Computed values

Task: estimate the PET-MAD-S 1.6 (machine-learned potential) result for MgZn3W4Se16 [C2] (remark: without LO-TO splitting).
Answer: highest phonon wavenumber at q = 0 (without LO–TO splitting) 304 cm^-1

Q: What does PET-MAD-S 1.6 (machine-learned potential) give for In3AuSb4 [P4/mmm] (remark: without LO-TO splitting)?
A: The highest phonon wavenumber at q = 0 (without LO–TO splitting) is 143 cm^-1.